Computed values

- K2(NH3)H2 in P-1: PBE crystallographic density D_x 1.26 g cm⁻³, atomization energy per atom 2.55 eV/atom
- NaMnCl3 (sodium manganese trichloride) in #161: r²SCAN+U crystallographic density D_x 2.66 g cm⁻³, energy relative to the most stable decomposition products 19 meV/atom [experiment: NaMnCl3 (ilmenite type, R-3): density 2.62 g/cm³ (293 K, immersion in toluene)]
- Al2MgScB2C2 in #156: r2SCAN crystallographic density D_x 3.19 g cm⁻³, energy relative to the most stable decomposition products 93 meV/atom, atomization energy per atom 5.43 eV/atom, D(E_F) 0.11 per eV per atom
- ZnCuYSi2 in #119: PBE crystallographic density D_x 5.50 g cm⁻³, atomization energy per atom 4.06 eV/atom, D(E_F) 0.34 per eV per atom
- rhombohedral lead scandium tantalate: r2SCAN crystallographic density D_x 8.98 g cm⁻³, atomization energy per atom 6.06 eV/atom
- MnCa5O6 in #12: r²SCAN+U crystallographic density D_x 3.66 g cm⁻³, energy relative to the most stable decomposition products 16 meV/atom
- NaCs2As7 in #4: r²SCAN+rVV10 crystallographic density D_x 4.10 g cm⁻³, energy relative to the most stable decomposition products 39 meV/atom, atomization energy per atom 2.83 eV/atom
- Mn3V2SbO12 in Cc: r²SCAN+U crystallographic density D_x 5.11 g cm⁻³, energy relative to the most stable decomposition products 34 meV/atom
- Y2Pt5Au in Pbam: r2SCAN crystallographic density D_x 16.01 g cm⁻³, energy relative to the most stable decomposition products -22 meV/atom, atomization energy per atom 6.04 eV/atom, D(E_F) 0.40 per eV per atom
- SrBa2Sb2 in #156: r2SCAN crystallographic density D_x 4.68 g cm⁻³, energy relative to the most stable decomposition products 28 meV/atom, atomization energy per atom 3.45 eV/atom
- V2MnO5 in #63: PBE crystallographic density D_x 3.69 g cm⁻³, energy relative to the most stable decomposition products 24 meV/atom, atomization energy per atom 5.91 eV/atom
- WKOF2 in #24: r²SCAN+rVV10 crystallographic density D_x 6.54 g cm⁻³, atomization energy per atom 4.91 eV/atom
- alpha-BaZn2As2 in Pnma: r²SCAN+rVV10 crystallographic density D_x 6.09 g cm⁻³, energy relative to the most stable decomposition products -121 meV/atom, atomization energy per atom 3.19 eV/atom
- ordered LuI1.5Cl1.5 in #155: r²SCAN+rVV10 crystallographic density D_x 3.83 g cm⁻³, energy relative to the most stable decomposition products 51 meV/atom, atomization energy per atom 4.21 eV/atom
- Se (selenium) in #229: PBE crystallographic density D_x 5.25 g cm⁻³, energy relative to the most stable decomposition products 304 meV/atom, atomization energy per atom 2.32 eV/atom, D(E_F) 0.95 per eV per atom [experiment: Se (P3121): cohesive energy 2.35 eV per atom (sublimation energy); Se (gray, hexagonal, P3121): density 4.809 g/cm³]
- Pt3As2P4 in Pbca: r2SCAN crystallographic density D_x 9.64 g cm⁻³, energy relative to the most stable decomposition products 25 meV/atom, atomization energy per atom 4.74 eV/atom